optB88-vdW//r²SCAN+rVV10 predicts that the reaction RuCp2 → C10H9Ru* + H* (by C-H scission; RuCp2 = bis(cyclopentadienyl)ruthenium) at a full inhibitor layer of butylphosphonic acid (bound by BuPO3H2 → PC4H10O3* + ½ H2; 5.7 per nm²), less one molecule per cell, on bare Ru(0001) (1.57 nm² cell) (remark: not checked against measurements; the reference layer relaxed to a lower form) has a reaction energy to the adsorbed products, relative to the separated reactants of 1.09 eV. rev-vdW-DF2 predicts that conversion of surface-bound cyclo[C(CC)CHCH(O)CHCHCH] to cyclo[C(CC)CCH(O)CHCHCH] by O adatoms, with OH* as co-product, on Mo(111) (remark: not checked against measurements) has a reaction energy relative to isolated adsorbed species, without coadsorbate interactions of 0.28 eV.